Calculated properties

According to LDA, InAlO3 (R3m) (remark: doubtful) has a directionally averaged hole effective mass (harmonic mean) of 1.441 m0.
According to PBE+D3(BJ), WMoS2Se2 (P-6m2) has a directionally averaged hole effective mass (harmonic mean) of 0.756 m0, a shear modulus (VRH average) of 45.15 GPa, a VRH Young's modulus of 108.3 GPa, an elastic modulus C11 of 218.2 GPa and an elastic modulus C12 of 46.21 GPa.